With r2SCAN, we obtain for La4Cu2N in I4/mmm a copper electric field gradient (Vzz) of 5.73 ×10²¹ V/m², a Cu quadrupolar asymmetry parameter ηQ of 0.00, a magnitude of CQ(Cu) of 30.5 MHz, a frequency of the uppermost Cu NQR line of 15.3 MHz, a nitrogen electric field gradient (Vzz) of 1.72 ×10²¹ V/m² and a N quadrupolar asymmetry parameter ηQ of 0.00. Calculations on YCa₂Se₃ in P3̄m1, trigonal with r2SCAN+rVV10 yield a Bader volume averaged over Ca sites of 13.6 Å3, a Bader volume averaged over Y sites of 16.2 Å3 and a Bader volume averaged over Se sites of 35.1 Å3. With r2SCAN, we obtain for PtRuNiTi in Pmmm, orthorhombic a per-atom electron population of the occupied Ti(3d) states of 2.8, an occupied Ti 3d band center relative to the Fermi level of -2.57 eV, a per-atom electron population of the occupied Ni(3d) states of 8.7, an occupied Ni 3d band center relative to the Fermi level of -1.98 eV, a per-atom electron population of the occupied Ru(4d) states of 7.4 and an occupied Ru 4d band center relative to the Fermi level of -2.48 eV. With r2SCAN+rVV10, we obtain for Ga₂AuCuTe₄ in I4̄2m, tetragonal an optical reflectivity R at 450 nm of 35 %, an optical reflectivity R at 550 nm of 32 %, an optical reflectivity R at 633 nm of 31 % and an optical reflectivity R at 650 nm of 31 %. Calculations on Mo₃VP₂ in Immm, orthorhombic with r2SCAN yield a per-atom electron population of the occupied V(3d) states of 4.1, an occupied V 3d band center relative to the Fermi level of -2.56 eV, a per-atom electron population of the occupied Mo(4d) states of 5.4, an occupied Mo 4d band center relative to the Fermi level of -2.96 eV, a per-atom electron population of the occupied P(3p) states of 3.5 and an occupied P 3p band center relative to the Fermi level of -5.30 eV. With r2SCAN, we obtain for ZnPtPd₂ in P4/mmm, tetragonal a L* of 84, a redness (a*) of 0.00, a CIE b* of 3 and a chroma (C*ab) of 3. Calculations on Cr₂NpSi₂ in I4/mmm, tetragonal with r2SCAN yield a D_calc of 7.77 g/cm3. With r2SCAN, we obtain for Sr₃SbO₆ in R3̄, rhombohedral a plasma frequency of 0.96 eV, a root mean square (RMS) electron velocity on the Fermi surface of 0.87 ×10⁵ m/s, a ρ·λ of 49.7 ×10⁻¹⁶ Ω m², a lowest Drude plasma frequency of 0.81 eV, a maximum plasma frequency of 1.02 eV and a product of resistivity and electron mean free path along the most favourable axis of 44.8 ×10⁻¹⁶ Ω m².